When BaZn2AlGa4 (Immm) is calculated with PBEsol (remark: doubtful: the cell and its end members may not have kept one structure), the mixing energy relative to BaZn2Al5 and BaZn2Ga5 in the Immm structure is -4.556 meV atom⁻¹.